DFT results

Q: What does GGA-PBEsol give for Pa4TiMo [P6/mmm]?
A: The theoretical density is 14.62 g/cm3 and the Fermi-level density of states is 1.00 per eV per atom.

Q: What does r²SCAN give for LiAgH2 [Cmme] (spin-restricted)?
A: The theoretical density is 5.14 g/cm3, the crystal binding energy relative to isolated atoms is 2.35 eV atom⁻¹ and the Fermi-level density of states is 0.032 per eV per atom.

Task: estimate the r2SCAN+rVV10 result for Cs2SnSiTe4 [P21/c].
Answer: theoretical density 4.81 g/cm3, energy relative to the most stable decomposition products -16 meV atom⁻¹ and crystal binding energy relative to isolated atoms 3.20 eV atom⁻¹

Task: estimate the r²SCAN result for Co6Ni9Ga [P-6m2].
Answer: theoretical density 9.18 g/cm3, energy relative to the most stable decomposition products 66 meV atom⁻¹, crystal binding energy relative to isolated atoms 4.59 eV atom⁻¹ and Fermi-level density of states 0.82 per eV per atom

Task: estimate the r2SCAN+rVV10 result for HgPo [P42/mnm].
Answer: theoretical density 8.46 g/cm3, energy relative to the most stable decomposition products 80 meV atom⁻¹, crystal binding energy relative to isolated atoms 1.56 eV atom⁻¹ and Fermi-level density of states 0.02 per eV per atom
As measured, HgPo (halite type, Fm-3m) has a density of 11.1 g/cm³.

Task: estimate the r2SCAN+rVV10 result for InGa2Se4 [Cc].
Answer: theoretical density 5.02 g/cm3, energy relative to the most stable decomposition products 29 meV atom⁻¹ and crystal binding energy relative to isolated atoms 3.44 eV atom⁻¹

Task: estimate the r2SCAN+rVV10 result for InSnSbS5 [Pnma] (spin-restricted).
Answer: theoretical density 4.32 g/cm3 and crystal binding energy relative to isolated atoms 3.53 eV atom⁻¹

Q: What does r²SCAN give for Sr3Pd2S [Cmmm]?
A: The theoretical density is 5.04 g/cm3, the crystal binding energy relative to isolated atoms is 3.92 eV atom⁻¹ and the Fermi-level density of states is 0.198 per eV per atom.

Task: estimate the rev-vdW-DF2 result for (SF3)(BF4) [P3m1].
Answer: theoretical density 2.14 g/cm3 and energy relative to the most stable decomposition products 14 meV atom⁻¹

Q: What does r2SCAN+rVV10 give for GaSb [Pbcm]?
A: The theoretical density is 6.32 g/cm3, the energy relative to the most stable decomposition products is 220 meV atom⁻¹, the crystal binding energy relative to isolated atoms is 2.90 eV atom⁻¹ and the Fermi-level density of states is 0.17 per eV per atom.
In the lab, GaSb (zinc blende, F-43m) shows a cohesive energy of 580 kJ/mol, or 3.01 eV per atom. In the lab, GaSb (zincblende, F-43m) shows a density of 5.614 g/cm³.

Q: What does r²SCAN give for CaNd5P2S4 [C2/m]?
A: The theoretical density is 5.39 g/cm3, the energy relative to the most stable decomposition products is 27 meV atom⁻¹ and the Fermi-level density of states is 0.32 per eV per atom.

Q: What does r²SCAN give for NaN [Pnma]?
A: The theoretical density is 2.24 g/cm3 and the crystal binding energy relative to isolated atoms is 3.02 eV atom⁻¹.

Task: estimate the r²SCAN result for Cu7Hg6 [I-43m].
Answer: theoretical density 12.91 g/cm3, crystal binding energy relative to isolated atoms 2.15 eV atom⁻¹ and Fermi-level density of states 0.361 per eV per atom
Experimentally, Cu7Hg6 (I-43m) has a density of 13.11 g/cm³ (kolymite, from X-ray cell).

Q: What does r²SCAN give for KNaHF [R3m]?
A: The theoretical density is 2.08 g/cm3, the energy relative to the most stable decomposition products is 49 meV atom⁻¹ and the crystal binding energy relative to isolated atoms is 2.86 eV atom⁻¹.

Task: estimate the r²SCAN result for BaLaScTiO6 [R3].
Answer: theoretical density 5.91 g/cm3, energy relative to the most stable decomposition products 17 meV atom⁻¹ and crystal binding energy relative to isolated atoms 6.78 eV atom⁻¹

Q: What does r²SCAN give for CoAsS [Pmn21]?
A: The theoretical density is 6.25 g/cm3, the energy relative to the most stable decomposition products is -65 meV atom⁻¹ and the crystal binding energy relative to isolated atoms is 4.00 eV atom⁻¹.
In experiments on CoAsS (cobaltite, Pca21), the density is 6.33 g/cm³ (from specific gravity).

Q: What does r²SCAN give for VReB2 [I41md]?
A: The theoretical density is 11.44 g/cm3, the energy relative to the most stable decomposition products is 30 meV atom⁻¹, the crystal binding energy relative to isolated atoms is 6.78 eV atom⁻¹ and the Fermi-level density of states is 0.37 per eV per atom.

Q: What does r²SCAN give for Zr6MnFeCo9ZnSn6 [P1]?
A: The theoretical density is 8.00 g/cm3, the energy relative to the most stable decomposition products is 137 meV atom⁻¹, the crystal binding energy relative to isolated atoms is 4.66 eV atom⁻¹ and the Fermi-level density of states is 0.52 per eV per atom.

Q: What does r²SCAN give for NbCu [P4/nmm]?
A: The theoretical density is 8.55 g/cm3, the crystal binding energy relative to isolated atoms is 5.00 eV atom⁻¹ and the Fermi-level density of states is 1.009 per eV per atom.

Task: estimate the r²SCAN result for MgHf2ZrN4 [I4/mmm].
Answer: theoretical density 9.65 g/cm3, energy relative to the most stable decomposition products 18 meV atom⁻¹, crystal binding energy relative to isolated atoms 6.75 eV atom⁻¹ and Fermi-level density of states 0.20 per eV per atom

Task: estimate the r2SCAN+U result for Mn6Ti5Ge7O30 [P-1].
Answer: theoretical density 4.49 g/cm3 and energy relative to the most stable decomposition products 28 meV atom⁻¹

Q: What does r2SCAN+U give for CrB4O6N [F-43m]?
A: The theoretical density is 3.61 g/cm3 and the energy relative to the most stable decomposition products is 20 meV atom⁻¹.

Task: estimate the r²SCAN result for Bi2TiO5 [Pnma].
Answer: theoretical density 7.44 g/cm3, energy relative to the most stable decomposition products 20 meV atom⁻¹ and crystal binding energy relative to isolated atoms 4.99 eV atom⁻¹

Task: estimate the r2SCAN+rVV10 result for zinc-blende HgTe.
Answer: theoretical density 7.84 g/cm3, energy relative to the most stable decomposition products -157 meV atom⁻¹, crystal binding energy relative to isolated atoms 1.78 eV atom⁻¹ and Fermi-level density of states 0.00 per eV per atom
Experiment gives HgTe (F-43m) a density of 8.17 g/cm³ and a cohesive energy of 295 kJ/mol (heats of formation).

Task: estimate the r2SCAN+U result for CaNiSi2O6 [C2/c].
Answer: theoretical density 3.81 g/cm3 and energy relative to the most stable decomposition products -15 meV atom⁻¹

Task: estimate the optB88-vdW result for In3Se4 [C2/m].
Answer: theoretical density 5.99 g/cm3, energy relative to the most stable decomposition products 6 meV atom⁻¹ and Fermi-level density of states 0.18 per eV per atom

Task: estimate the r²SCAN result for ZrTi [P-6m2].
Answer: theoretical density 5.63 g/cm3, energy relative to the most stable decomposition products 48 meV atom⁻¹, crystal binding energy relative to isolated atoms 5.14 eV atom⁻¹ and Fermi-level density of states 0.89 per eV per atom

Q: What does r²SCAN give for Tl2Ga4Te9 [P4/m]?
A: The theoretical density is 6.25 g/cm3, the energy relative to the most stable decomposition products is 25 meV atom⁻¹ and the crystal binding energy relative to isolated atoms is 2.75 eV atom⁻¹.

Task: estimate the r2SCAN+rVV10 result for chalcopyrite ZnGeAs2.
Answer: theoretical density 5.37 g/cm3, energy relative to the most stable decomposition products -65 meV atom⁻¹ and crystal binding energy relative to isolated atoms 3.18 eV atom⁻¹
As measured, it has a density of 5.32 g/cm³ (chalcopyrite).

Q: What does r2SCAN+U give for Ag4NiCo2MnO8 [P2/m]?
A: The theoretical density is 7.25 g/cm3 and the energy relative to the most stable decomposition products is 12 meV atom⁻¹.

Task: estimate the r²SCAN result for FeNi2Cu [P4/mmm].
Answer: theoretical density 8.83 g/cm3, energy relative to the most stable decomposition products 74 meV atom⁻¹, crystal binding energy relative to isolated atoms 4.48 eV atom⁻¹ and Fermi-level density of states 0.58 per eV per atom

Task: estimate the r²SCAN result for Ca5Si2N6 [C2/m].
Answer: theoretical density 3.08 g/cm3, energy relative to the most stable decomposition products -30 meV atom⁻¹ and crystal binding energy relative to isolated atoms 5.08 eV atom⁻¹